[DFT-PBEsol] MnRh2Ga (space group Fm-3m), (110) surface, 6.3 Å film: net magnetic moment μ = 1.02 μB per atom
[DFT-PBEsol] BeMnSe2 (space group P-4m2, #115): net magnetic moment μ = 1.25 μB per atom
[hybrid DFT (HSE06)] MnB4 (space group Pnnm, #58): net magnetic moment μ = 0.15 μB per atom
[hybrid DFT (HSE06)] Fe4RuZr5(110) surface (space group P4/mmm, #123), d_slab = 8.9 Å: net magnetic moment μ = 0.50 μB per atom